Calculated properties

Q: What does DFT-PBEsol give for a 2D form of WSSe?
A: The ΔHf is -0.7 eV per atom.

Q: What does DFT-PBEsol give for CdZn2P2 [No. 111]?
A: The ΔHf is 0.1 eV per atom.

Q: What does DFT-PBEsol give for Hg5S4Se [No. 119]?
A: The ΔHf is -0.2 eV per atom.

Task: estimate the DFT-PBE result for HfWN2 [P-6].
Answer: ΔHf -1.1 eV per atom

Q: What does DFT (LDA) give for Ta2NbGe3 [No. 164]?
A: The ΔHf is 0.0 eV per atom.

Q: What does PET-OMAD-S (machine-learned potential) give for InPS4 [I-4]?
A: The ΔHf is -0.4 eV per atom.

Q: What does SevenNet-0 (machine-learned potential) give for VPtSSe3 [No. 156] (remark: doubtful: it includes the strain energy of another functional's geometry)?
A: The ΔHf is -0.5 eV per atom.

Task: estimate the DFT-PBEsol result for Ni3Cu3Sn2 [No. 166] (remark: doubtful: it includes the strain energy of another functional's geometry).
Answer: ΔHf -0.1 eV per atom